Calculated properties

Compound & Symmetry & Functional & Result \\
\hline
Mg2ScCr3S8 & R-3m & DFT (r2SCAN) & average frequency weighted by the Mg partial VDOS 261 cm⁻¹; average frequency weighted by the Sc partial VDOS 214 cm⁻¹; average frequency weighted by the Cr partial VDOS 227 cm⁻¹; average frequency weighted by the S partial VDOS 259 cm⁻¹ \\
cubic Ni$_{3}$B$_{7}$O$_{13}$I boracite & - & r2SCAN+U & average frequency weighted by the Ni partial VDOS 190 cm⁻¹; average frequency weighted by the B partial VDOS 854 cm⁻¹; average frequency weighted by the O partial VDOS 618 cm⁻¹; average frequency weighted by the I partial VDOS 79 cm⁻¹ \\
Cr$_{2}$AlScO$_{6}$ & No. 146 & r2SCAN+U & average frequency weighted by the Sc partial VDOS 296 cm⁻¹; average frequency weighted by the Al partial VDOS 398 cm⁻¹; average frequency weighted by the Cr partial VDOS 322 cm⁻¹; average frequency weighted by the O partial VDOS 487 cm⁻¹ \\
AlYS$_{3}$ & No. 62 & DFT (r2SCAN) & average frequency weighted by the Y partial VDOS 138 cm⁻¹; average frequency weighted by the Al partial VDOS 257 cm⁻¹; average frequency weighted by the S partial VDOS 247 cm⁻¹ \\